Computed values

Within GGA-PBEsol, VTi3Si2Ge2 (Pm) is found to have a minimum optical phonon frequency ω_min at the Γ point (imaginary modes negative) of 122.5 1/cm, an electron-phonon mass enhancement parameter λ of 0.289 and a mean free path of electrons at 300 K of 5.098 nm.

K2CaMgAs2 (P-4m2) was studied in HISS, where its minimum optical phonon frequency ω_min at the Γ point (imaginary modes negative) equals 74.14 1/cm.

MoSi2-type Ti2Pd (I4/mmm) (+0.75% biaxial strain in the (110) plane) was studied in GGA-PBEsol, where its minimum optical phonon frequency ω_min at the Γ point (imaginary modes negative) equals 150.8 1/cm.

AlPSe3 (C2/m) was studied in MACE-MPA-0+D3(BJ) (machine-learned potential), where its minimum optical phonon frequency ω_min at the Γ point (imaginary modes negative) equals 37.80 1/cm.